DFT results

## amorphous In-Ga-Zn oxide (In:Ga:Zn = 3:2:1), O atom (bonded to 3 In and 1 Zn; 3.91 Å from the defect) at an O vacancy holding two H (charge +2; as one H on metal and a hydroxyl; the missing O was bonded to 3 In and 1 Ga; nearest metals In at 2.1 Å, In at 2.2 Å, Ga at 2.4 Å, In at 2.4 Å and Ga at 3.7 Å)
r2SCAN meta-GGA results
remark: not checked against measurements; a learned potential made the glass; without the cell's charged background, about 0.2 eV higher per unit of positive charge; with the core hole its sign may differ
initial-state ΔBE(O 1s) vs. the O mean in the defect-free film: -0.28 eV
initial-state O 1s core-level binding energy shift relative to the same atom in the defect-free structure: 0.17 eV

## non-crystalline In-Zn oxide of metal composition In:Zn = 1:5, O atom (bonded to 4 Zn; 3.97 Å from the defect) at interstitial H (charge +1; as a hydroxyl; nearest metals Zn at 2.3 Å, Zn at 2.4 Å, Zn at 2.5 Å, Zn at 2.5 Å and Zn at 2.8 Å)
r2SCAN meta-GGA results
remark: not checked against measurements; a learned potential made the glass; without the cell's charged background, about 0.2 eV higher per unit of positive charge; with the core hole its sign may differ
initial-state ΔBE(O 1s) vs. the O mean in the defect-free film: 0.02 eV
initial-state O 1s core-level binding energy shift relative to the same atom in the defect-free structure: -0.05 eV

## non-crystalline In-Zn oxide of metal composition In:Zn = 1:2, O atom (bonded to 2 In and 2 Zn; 3.25 Å from the defect) at interstitial H (charge +1; as a hydroxyl; nearest metals Zn at 2.3 Å, In at 2.5 Å, In at 2.6 Å, In at 2.8 Å and In at 2.9 Å)
r2SCAN meta-GGA results
remark: not checked against measurements; a learned potential made the glass; without the cell's charged background, about 0.2 eV higher per unit of positive charge; with the core hole its sign may differ
initial-state ΔBE(O 1s) vs. the O mean in the defect-free film: 0.09 eV
initial-state O 1s core-level binding energy shift relative to the same atom in the defect-free structure: -0.05 eV

## a-InGaZnO (In:Ga:Zn = 5:1:6), O atom (bonded to 3 In and 1 Zn; 3.17 Å from the defect) at an O vacancy with one H 2.0 Å away (charge -1; as H on metal; the missing O was bonded to 1 In, 1 Ga and 1 Zn; the metals nearest to the vacant site are Zn at 1.6 Å, Ga at 1.7 Å, In at 2.3 Å, Zn at 3.4 Å and In at 3.4 Å)
r2SCAN meta-GGA results
remark: not checked against measurements; a learned potential made the glass; it may ionize in a larger cell; metals trap two of the electrons, and in HSE06 such forms are almost never as stable as charge +1; without the cell's charged background, about 0.2 eV higher per unit of positive charge; with the core hole its sign may differ
initial-state ΔBE(O 1s) vs. the O mean in the defect-free film: -0.06 eV
initial-state O 1s core-level binding energy shift relative to the same atom in the defect-free structure: -0.14 eV